Formula & Space group & Method & Color coordinate L* & a* & Colour coordinate b* & CIELAB chroma C* \\
\hline
Y2In2AlSn3 & Pmmm & r2SCAN & 87 & -1 & 2 & 2 \\
TiMo$_2$B$_2$ & P4/mbm, no. 127 & r2SCAN & 79 & 0.00 & 4 & 4 \\
V2Ru3Rh3 & Pmmm & r2SCAN & 89 & -1 & -1 & 2 \\
Ba$_3$Ca$_2$As$_4$ & C2/m, no. 12 & r2SCAN+rVV10 & 66 & -2 & -2 & 3 \\
CoNiAs & P4/nmm, no. 129 & r2SCAN & 79 & 1 & 5 & 5 \\
LaMg$_2$GaN & Cmcm, no. 63 & r2SCAN & 74 & 3 & 1 & 3 \\
GeNb$_3$S$_6$ & P6$_3$/mcm, no. 193 & r2SCAN & 70 & -2 & 2 & 3 \\
Ba$_5$Te$_4$I & Immm, no. 71 & r2SCAN+rVV10 & 45 & 0.00 & -12 & 12 \\